DFT results

| compound | space group | theory | remark | average ε∞ | zero-frequency electronic refractive index (directional average) |
|---|---|---|---|---|---|
| Sc2HfO5 | C2/c, no. 15 | AM05 | - | 4.615 | 2.148 |
| Ac4N2O2BrCl | C222 | PBEsol | doubtful | 5.427 | 2.330 |